Calculated properties

Within AM05, the (0001) surface of hcp Ru in P63/mmc (4.2 Å film) is found to have a surface formation energy of 2.9 J/m^2. rhombohedral CaZnC2O6 in R-3 was studied in DFT-LDA (remark: doubtful: it includes the strain energy of another functional's geometry), where its formation energy per atom equals -2.1 eV/atom. Within optB86b-vdW, the (100) surface of SiC in Ama2 (4.3 Å film) is found to have an average DOS within approximately ±0.2 eV of the Fermi level of 0.231 states/eV per atom. Within DFT (PBE), Al_Be in antifluorite diberyllium boride in Fm-3m (sublattice concentration 1/32) is found to have an average DOS within approximately ±0.4 eV of the Fermi level of 0.256 states/eV per atom. An isolated sheet of rhombohedral indium monotelluride in R3m (2-layer) was studied in PET-MAD-S 1.6+D3(BJ) (machine-learned potential), where its cleavage energy E_cl equals 0.3 J/m^2. Neutral Ga_Al (site 1 of 2) in rhombohedral GaAlP2 in R3m (-2.4% equibiaxial strain in (0001) ∥ cubic {111}, supercell size: 32 atoms) was studied in DFT (PBEsol), where its mean radial shift ⟨Δr⟩ of the defect's first neighbours (negative if inward) equals -0.004 angstrom and its maximum atomic displacement in the host lattice equals 0.006 angstrom. rhombohedral TiNbC2 in R-3m was studied in r2SCAN meta-GGA, where its lattice parameter a equals 3.120 angstrom and its c lattice constant equals 15.26 angstrom. Within r2SCAN meta-GGA, post-perovskite calcium iridate is found to have an average DOS within approximately ±0.4 eV of the Fermi level of 0.308 states/eV per atom, a spin polarization P close to the Fermi level of -43.31 % and a maximum local spin moment of 0.447 μ_B. The (010) surface of NiCu5 in C2/m (7.5 Å film) was studied in DFT (PBEsol), where its vacuum work function equals 4.5 eV. Within DFT-LDA, the (110) surface plane of monoclinic MnRhP4 in P2/m (4.8-Å-thick slab) (remark: doubtful) is found to have a vacuum work function of 5.0 eV. The (010) surface plane of monoclinic In2GaAlAs3P in Cm (4.1-Å-thick slab) was studied in PBE0@PBE, where its calculated band gap equals 3.0 eV. The (10-10) surface of NiAs-type PtSn in P63/mmc (3.6 Å film) was studied in DFT (PBEsol), where its surface formation energy equals 1.1 J/m^2. cubic Ba3SrO4 in Pm-3m was studied in DFT (PBE), where its theoretical density equals 5.596 g/cm³, its nearest-neighbor distance averaged over all atoms equals 2.755 angstrom, its lattice parameter a equals 5.509 angstrom, its average distance between Ba and its 6 nearest neighbours equals 2.755 angstrom and its average distance between Sr and its 6 nearest neighbours equals 2.755 angstrom. A neutral N interstitial in HfSi5N8 in I-4 (28-atom cell) was studied in HSE06@PBE, where its calculated widest band gap in the vicinity of the Fermi level equals 1.948 eV, its calculated HOMO-LUMO energy gap ΔE_HL equals 1.413 eV, its total spin moment m_s of the cell equals 0.999 μ_B and its maximum local spin moment equals 0.144 μ_B. Within DFT-LDA, the (110) surface plane of orthorhombic ZrGeTe4 in Cmc21 (3.8-Å-thick slab) is found to have a conduction band minimum below the vacuum level of 4.1 eV. Within DFT (PBE), the (100) surface of PdNiGe2 in Pmn21 (5.3 Å film) (remark: doubtful: it includes the strain energy of another functional's geometry) is found to have a surface formation energy of 1.2 J/m^2.